First-principles data

Task: estimate the r²SCAN result for Ca/a-ZrO2 (remark: a learned potential made the glass).
Answer: work function of the parted electrode 2.894 eV

Task: estimate the r²SCAN result for crystalline Ti/a-ZrO2 (remark: a learned potential made the glass).
Answer: work function of the parted electrode 3.989 eV and unrelaxed work of separation 5.092 J/m²

Task: estimate the r²SCAN result for crystalline ScTiN2/a-ZrO2, interfacial oxygen 2 nm⁻² (remark: a learned potential made the glass).
Answer: work function of the parted electrode 4.441 eV and unrelaxed work of separation 3.878 J/m²

Task: estimate the r²SCAN result for crystalline Mo3AlC4/a-HfO2, interfacial oxygen 7 nm⁻² (remark: a learned potential made the glass).
Answer: work function of the parted electrode 5.439 eV

Task: estimate the r²SCAN result for crystalline TiV/a-ZrO2 (remark: a learned potential made the glass).
Answer: work function of the parted electrode 4.103 eV and unrelaxed work of separation 4.641 J/m²

Task: estimate the r²SCAN result for crystalline Cu3W/a-ZrO2, interfacial oxygen 7 nm⁻² (remark: a learned potential made the glass).
Answer: work function of the parted electrode 5.516 eV and unrelaxed work of separation 3.125 J/m²

Q: What does r²SCAN give for Sr3Ni on amorphous ZrO2 (remark: a learned potential made the glass)?
A: The work function of the parted electrode is 2.654 eV.

Q: What does r²SCAN give for crystalline Ru3Tc/a-ZrO2, interfacial oxygen 7 nm⁻² (remark: a learned potential made the glass)?
A: The work function of the parted electrode is 6.101 eV and the unrelaxed work of separation is 1.832 J/m².

Q: What does r²SCAN give for largely disordered Mg3Nb/a-HfO2, interfacial oxygen 4.5 nm⁻² (remark: a learned potential made the glass)?
A: The work function of the parted electrode is 3.902 eV.

Task: estimate the r²SCAN result for largely disordered Pt3Y on amorphous HfO2 with 4.5 O/nm² between them (remark: a learned potential made the glass).
Answer: work function of the parted electrode 3.825 eV

Q: What does r²SCAN give for MgNb on amorphous Al2O3 (remark: a learned potential made the glass)?
A: The work function of the parted electrode is 3.381 eV and the unrelaxed work of separation is 1.717 J/m².

Task: estimate the r²SCAN result for In on amorphous HfO2 (remark: a learned potential made the glass).
Answer: work function of the parted electrode 3.902 eV and unrelaxed work of separation 0.403 J/m²